r2SCAN predicts that 2H-MoTe2 (#194) has a high-frequency dielectric constant ε_∞ (r2SCAN) of 15.45. When MoTe2 (P63/mmc) is measured, the electronic permittivity is 8.4 (2H, along c, from reflectance at 1.6 um, at liquid-nitrogen temperature).
r2SCAN predicts that Li4Bi3SbSe8 (R-3m) has a high-frequency dielectric constant ε_∞ (r2SCAN) of 11.14.
r2SCAN predicts that GaCu2BTe4 (#82) has a high-frequency dielectric constant ε_∞ (r2SCAN) of 11.27.
r2SCAN predicts that LiTa3O8 (P21/c) has a high-frequency dielectric constant ε_∞ (r2SCAN) of 4.69.
r2SCAN gives BiHSe2O6 (#9) a high-frequency dielectric constant ε_∞ (r2SCAN) of 3.80.
r2SCAN predicts that GaAsS4 (#82) has a high-frequency dielectric constant ε_∞ (r2SCAN) of 5.66.
r2SCAN predicts that LaCuTe2 (Pnma) has a high-frequency dielectric constant ε_∞ (r2SCAN) of 11.77.
r2SCAN predicts that Al2InYO6 (#31) has a high-frequency dielectric constant ε_∞ (r2SCAN) of 3.93.
r2SCAN predicts that LiGeSeS (#2) has a high-frequency dielectric constant ε_∞ (r2SCAN) of 5.60.
r2SCAN gives Dy2NCl3 (#60) a high-frequency dielectric constant ε_∞ (r2SCAN) of 4.09.
r2SCAN predicts that KAg2SbS4 (I-42m) has a high-frequency dielectric constant ε_∞ (r2SCAN) of 6.07.
r2SCAN gives GeSiB5 (C2) a high-frequency dielectric constant ε_∞ (r2SCAN) of 9.04.
r2SCAN gives B2F4 (#14) a high-frequency dielectric constant ε_∞ (r2SCAN) of 1.92.
r2SCAN gives K2Si2H7 (#146) a high-frequency dielectric constant ε_∞ (r2SCAN) of 2.98.
r2SCAN predicts that Ga2ZnGeAsP3 (#8) has a high-frequency dielectric constant ε_∞ (r2SCAN) of 10.45.
r2SCAN gives Na2S2O7 (P-1) a high-frequency dielectric constant ε_∞ (r2SCAN) of 2.28.
r2SCAN predicts that RbSb (#14) has a high-frequency dielectric constant ε_∞ (r2SCAN) of 6.93.
r2SCAN gives AlGa3Sb4 (#215) a high-frequency dielectric constant ε_∞ (r2SCAN) of 13.64.
r2SCAN gives Ga7ScN8 (#8) a high-frequency dielectric constant ε_∞ (r2SCAN) of 5.61.
r2SCAN gives MgB16N16 (#156) a high-frequency dielectric constant ε_∞ (r2SCAN) of 4.70.
r2SCAN gives BeZnGe2N4 (#82) a high-frequency dielectric constant ε_∞ (r2SCAN) of 5.32.
r2SCAN predicts that InZnAsTe (#31) has a high-frequency dielectric constant ε_∞ (r2SCAN) of 9.55.
r2SCAN gives TiZr2O6 (#136) a high-frequency dielectric constant ε_∞ (r2SCAN) of 5.34.
r2SCAN gives KB5C (#99) a high-frequency dielectric constant ε_∞ (r2SCAN) of 5.74.